[r2SCAN+rVV10] polar orthorhombic HfO2 (space group 29) with cation-site Sr at 6.25% and compensating O vacancies on 3.12% of the O sublattice, single-domain (111) epitaxial film at 0% in-plane biaxial strain, single Hf30Sr2O62 SQS, 1 ∥ long axis, 3 ∥ polarization defined relative to the fluorite phase (remark: not checked against measurements): piezoelectric constant d33,f of a clamped film (along its normal) = -3.24 pm/V